Simulation summary

Calculations on LaMnSiN in P4/nmm (-3.6% uniaxial strain along [001]) with rVV10+SOC yield a mean density of states in a window of roughly ±0.2 eV centred on EF of 0.369 states/eV per atom, a largest atomic spin magnetic moment of 1.334 Bohr magnetons and a maximum on-site orbital magnetic moment (absolute value) of 0.027 Bohr magnetons.